Computed values

[HSE06 hybrid DFT] monoclinic zirconia, C–N defect pair (C_O–N_O), charge 0, spin 1/2, on the O site with 4 Zr at a mean 2.21 Å and the O site with 3 Zr at a mean 2.09 Å, about C1 symmetry, nucleus: O with 4 Zr at 2.12 to 2.28 Å, 3.4 Å from the atom with the most spin (remark: this charge is never the stable one): isotropic ¹⁷O hyperfine coupling a = -8.24 MHz, axial ¹⁷O hyperfine coupling b (A∥ = a + 2b) = -2.22 MHz, quadrupole coupling eQVzz/h of ¹⁷O = -1.03 MHz, field-gradient asymmetry η = 0.48, net spin on the atom (in its Voronoi cell) = 0.017 electrons, net s spin on the atom (in its PAW sphere) = 0.001 electrons
[r2SCAN on HSE06 geometries] ferroelectric orthorhombic hafnium oxide, F–Sr defect pair (F_O–Sr_Hf), charge 0, spin 1/2, on the O site with 3 Hf at a mean 2.10 Å, about C1 symmetry, nucleus: O with 3 Hf at 2.03 to 2.14 Å, 4.54 Å from the atom with the most spin (remark: this charge is never the stable one; the electron may be partly the host's own; in a test radical the isotropic part was over 25% off the all-electron value): isotropic ¹⁷O hyperfine coupling a = -3.66 MHz, axial ¹⁷O hyperfine coupling b (A∥ = a + 2b) = -3.70 MHz
[HSE06 hybrid DFT] α-alumina, Cl–Si defect pair (Cl_O–Si_Al), charge +1, spin 1/2, about C1 symmetry, nucleus: O with 1 Si at 1.68 Å and 3 Al at 1.88 to 2.12 Å, 1.68 Å from the atom with the most spin (remark: this charge is never the stable one): isotropic ¹⁷O hyperfine coupling a = -94.2 MHz, axial ¹⁷O hyperfine coupling b (A∥ = a + 2b) = -8.57 MHz, quadrupole coupling eQVzz/h of ¹⁷O = -2.81 MHz, field-gradient asymmetry η = 0.84, net spin on the atom (in its Voronoi cell) = 0.055 electrons, net s spin on the atom (in its PAW sphere) = 0.010 electrons